Calculated properties

PBEsol gives ZnRhF6 [R-3] a volume per atom of 12.3 Å³/atom.

PBEsol gives Fe₄Nb [I4/mmm, no. 139] a volume per atom of 12.2 Å³/atom.

PET-OMat-S (machine-learned potential) gives CaSrTe₂ [R3̄m, no. 166] a volume per atom of 35.3 Å³/atom.

PBEsol gives AgMg₅ [R32, no. 155] a volume per atom of 20.4 Å³/atom.